Calculated properties

According to TASK, a C vacancy near the 4H-SiC/nitrided SiO2 interface, polar faces (3.8 Å into the 4H-SiC from interface 1, the Si face, (0001), of 4H-SiC against nitrided SiO2, at a site bonded to 4 Si) (remark: one site in one model; a metastable level in HSE06; the same calculation in HSE06 missed its lab check) has a (0/-1) charge transition level above the VBM of 4H-SiC of 2.35 eV and a (-1/-2) charge transition level above the VBM of 4H-SiC of 2.02 eV.